Computed values

1. bare Ru(0001) versus hydroxylated monoclinic ZrO2(-111), with 4.5 bridging OH per nm², initial uptake of bis(ethylcyclopentadienyl)ruthenium after the inhibitor acetic acid (100 Pa; a layer with a one-molecule gap in each cell wherever it stays), precursor at 10 Pa: transition-state theory on r2SCAN+rVV10 (no better than guessing on published processes) (remark: this method missed its lab check on sticking probabilities; first steps on ideal surfaces, not a film's selectivity; this approach missed its lab check on selectivity; uptake on Ru(0001) is rough; uptake on ZrO2 may be too low) base-10 logarithm of the uptake rate on Ru(0001) relative to ZrO₂ at 150 °C 21.2, base-10 logarithm of the uptake rate on Ru(0001) relative to ZrO₂ at 250 °C 17.2, base-10 logarithm of the uptake rate on Ru(0001) relative to ZrO₂ at 350 °C 14.5